amorphous GaZnO_x (Ga/Zn = 5/1), Ga atom (bonded to 4 O; to 5 O without the defect; 2.54 Å from the defect) at interstitial H (charge -1; as a hydroxyl; nearest metals Ga at 2.4 Å, Ga at 2.5 Å, Ga at 2.6 Å, Ga at 3.1 Å and Ga at 3.2 Å) by LAK on r2SCAN geometries (remark: such values missed their lab check; a learned potential made the glass; metals trap two of the electrons; includes a lasting rearrangement of the glass) → C_Q(⁷¹Ga) 25.5 MHz
amorphous oxide with a metal composition of In:Ga:Zn = 2:3:1, Ga atom (with a share of the trapped electrons; neighbours O at 1.86, 1.88 and 1.94 Å; nearest metal In at 3.07 Å; 1.67 Å from the defect) at an O vacancy (charge 0; the missing O was bonded to 2 In and 2 Ga; nearest metals Ga at 1.7 Å, In at 1.9 Å, Ga at 2.6 Å, In at 2.7 Å and Ga at 3.6 Å) by r2SCAN (remark: such values missed their lab check; a learned potential made the glass) → C_Q(⁷¹Ga) -7.8 MHz, asymmetry parameter η of the electric field gradient tensor 0.76
amorphous GaZnO_x (Ga/Zn = 2/1), Ga atom (with a share of the trapped electrons; neighbours O at 1.83, 1.86 and 1.91 Å; nearest metal Zn at 2.49 Å; 1.57 Å from the defect) at an O vacancy (charge 0; the missing O was bonded to 2 Ga and 1 Zn; nearest metals Ga at 1.5 Å, Ga at 1.6 Å, Zn at 1.6 Å, Zn at 3.7 Å and Ga at 3.8 Å) by HSE06 on r2SCAN geometries (remark: such values missed their lab check; a learned potential made the glass; the sign means little, as η is near 1) → C_Q(⁷¹Ga) 13.5 MHz, asymmetry parameter η of the electric field gradient tensor 0.90
amorphous oxide with a metal composition of In:Ga:Zn = 1:4:1, Ga atom (bonded to 5 O; 3.68 Å from the defect) at interstitial H (charge -1; as H on metal; nearest metals Zn at 1.6 Å, Ga at 1.8 Å, Ga at 2.4 Å, Ga at 2.8 Å and Ga at 2.9 Å) by HSE06 on r2SCAN geometries (remark: such values missed their lab check; a learned potential made the glass; usually not the lowest form at this charge; includes a lasting rearrangement of the glass) → C_Q(⁷¹Ga) 10.9 MHz
amorphous InGaO_x (In/Ga = 1/5), Ga atom (bonded to 5 O at 1.82 to 1.96 Å), defect-free, quenched sample 5 by LAK on r2SCAN geometries (remark: such values missed their lab check; a learned potential made the glass) → C_Q(⁷¹Ga) 17.1 MHz
amorphous oxide with a metal composition of In:Ga:Zn = 3:2:1, Ga atom (bonded to 4 O; 3.55 Å from the defect) at an O vacancy holding two H (charge +2; as one H on metal and a hydroxyl; the missing O was bonded to 2 In and 2 Ga; nearest metals Ga at 1.7 Å, In at 2.3 Å, In at 2.4 Å, Ga at 2.6 Å and In at 3.5 Å) by LAK on r2SCAN geometries (remark: such values missed their lab check; a learned potential made the glass) → C_Q(⁷¹Ga) -33.9 MHz
amorphous-phase Ga$_{2}$O$_{3}$, Ga atom (bonded to 5 O; 3.67 Å from the defect) at an O vacancy (charge +2; the missing O was bonded to 3 Ga; nearest metals Ga at 1.4 Å, Ga at 2.0 Å, Ga at 2.3 Å, Ga at 2.7 Å and Ga at 3.3 Å) by HSE06 on r2SCAN geometries (remark: such values missed their lab check; a learned potential made the glass) → C_Q(⁷¹Ga) 18.5 MHz
amorphous Ga-Zn oxide (Ga:Zn = 1:1), Ga atom (bonded to 4 O; to 5 O without the defect; 3.20 Å from the defect) at interstitial H (charge -1; as H on metal; nearest metals Zn at 1.6 Å, Zn at 1.8 Å, Ga at 3.1 Å, Ga at 3.2 Å and Zn at 3.3 Å) by r2SCAN (remark: such values missed their lab check; a learned potential made the glass; usually not the lowest form at this charge) → C_Q(⁷¹Ga) 35.1 MHz, asymmetry parameter η of the electric field gradient tensor 0.16
amorphous InGaO_x (In/Ga = 1/2), Ga atom (bonded to 4 O at 1.85 to 1.86 Å), defect-free, quenched sample 6 by r2SCAN with semicore states (remark: such values missed their lab check; a learned potential made the glass; the sign means little, as η is near 1) → C_Q(⁷¹Ga) -13.4 MHz
a-InGaZnO$_{4}$ cooled at a rate of 3 × 10¹² K/s, Ga atom (bonded to 4 O; 3.67 Å from the defect) at an O vacancy (charge +2; the missing O was bonded to 1 In, 1 Ga and 1 Zn; nearest metals In at 2.1 Å, Ga at 2.4 Å, Zn at 2.7 Å, Ga at 3.6 Å and Ga at 3.7 Å) by LAK on r2SCAN geometries (remark: such values missed their lab check; a learned potential made the glass; includes a lasting rearrangement of the glass; the sign means little, as η is near 1) → C_Q(⁷¹Ga) -19.2 MHz
amorphous oxide with a metal composition of In:Ga:Zn = 1:3:2, Ga atom (bonded to 4 O at 1.78 to 1.88 Å), defect-free, quenched sample 8 by r2SCAN with semicore states (remark: such values missed their lab check; a learned potential made the glass) → C_Q(⁷¹Ga) -20.0 MHz